Compound & Space group & Functional & Remark & Conduction-band effective mass [m_0] \\
\hline
KLiO & F-43m & rSCAN & - & 0.47 \\
Rb2Cu2HfS4 & C222 & HISS+SOC & - & 0.55 \\
Pb4CdSTe4 & R3m & HSE06 & - & 0.18 \\
PdPtSn2S8 & P-1 & HSE06+D3(BJ) & - & 0.55 \\
RbAgSi2 & P4/mmm & TASK & doubtful & 0.52 \\
CaAg2Te2 & P-3m1 & LDA (VWN) & - & 0.09 \\
K2AlGaTe4 & I-42m & r2SCAN+D3(BJ)-ATM & - & 0.33 \\
NaLa2TaS6 & P21/c & r2SCAN+D3(BJ)-ATM & doubtful & 0.78 \\
La2PtO2 & I4/mmm & LDA (VWN) & doubtful & 0.41 \\
AgZnAlTe3 & Cm & r2SCAN+rVV10 & - & 0.14 \\
Cs2K2NaLi3Te4 & Fmm2 & vdW-DF2 & - & 0.24 \\
InAl4Sb3As2 & R3m & HSE06 & - & 0.13 \\
PbHgSSe & P3m1 & r2SCAN & doubtful & 0.26 \\
CsKAg2Te2 & P-3m1 & PBEsol & - & 0.07 \\
Ca2LaRuO6 & P-1 & r2SCAN & not the ground state & 1.07 \\
LaHgO6I & P312 & r2SCAN & - & 0.53 \\